Calculated properties

wurtzite gallium nitride, iron-nitrogen pair (Fe_Ga–Nᵢ), spin-5/2 center with charge +1 and roughly C1 symmetry; PBEsol on HSE06 geometries (remark: a state with opposed spins is lower; not HSE06's ground state); sum of Fe atomic spin populations 3.23 electrons; sum of Ga atomic spin populations 0.21 electrons; sum of N atomic spin populations 1.55 electrons